At the r2SCAN shifted to the HSE06 gap level, Rb2KPuO5 (Immm) shows a refractive index extrapolated to infinite wavelength of 1.91, an optical dielectric constant of 3.64, an index of refraction at 589 nm of 1.99, a double refraction at long wavelengths of 0.024, a double refraction for 589 nm light of 0.051 and an Abbe value of 13.